{"compound": "PbBi2Te2S2", "space_group": "R-3m", "method": "r2SCAN+rVV10", "calculated minimum direct band gap with spin-orbit coupling [eV]": 0.09}
{"compound": "RbNaTlBi intermetallic", "space_group": "R3m", "method": "r2SCAN+rVV10", "calculated minimum direct band gap with spin-orbit coupling [eV]": 0.33}
{"compound": "Ba2PaN3 (barium protactinium nitride)", "space_group": "C2/m", "method": "r²SCAN", "calculated minimum direct band gap with spin-orbit coupling [eV]": 0.60}
{"compound": "Na2Mg2US6", "space_group": "C2/m", "method": "r²SCAN", "calculated minimum direct band gap with spin-orbit coupling [eV]": 0.98}
{"compound": "SrPa2S6 (strontium protactinium sulfide)", "space_group": "P-31m", "method": "r2SCAN+rVV10", "calculated minimum direct band gap with spin-orbit coupling [eV]": 1.92}
{"compound": "K2Ti(IO3)6", "space_group": "R-3", "method": "r²SCAN", "calculated minimum direct band gap with spin-orbit coupling [eV]": 3.12}
{"compound": "Li4HI5", "space_group": "Cm", "method": "r2SCAN+rVV10", "calculated minimum direct band gap with spin-orbit coupling [eV]": 3.12}
{"compound": "Rb2PtBr4 (rubidium platinum bromide)", "space_group": "I4/mmm", "method": "r2SCAN+rVV10", "calculated minimum direct band gap with spin-orbit coupling [eV]": 1.72}
{"compound": "Zr2Ni2InSb (zirconium nickel indium antimonide)", "space_group": "I-42d", "method": "r²SCAN", "calculated minimum direct band gap with spin-orbit coupling [eV]": 0.60}
{"compound": "LiTlSnTe2 (lithium thallium tin telluride)", "space_group": "C2/m", "method": "r2SCAN+rVV10", "calculated minimum direct band gap with spin-orbit coupling [eV]": 0.86}
{"compound": "BiIBr4", "space_group": "C2/c", "method": "r2SCAN+rVV10", "calculated minimum direct band gap with spin-orbit coupling [eV]": 1.60}
{"compound": "LiSr2YTe4", "space_group": "P2/m", "method": "r2SCAN+rVV10", "calculated minimum direct band gap with spin-orbit coupling [eV]": 0.90}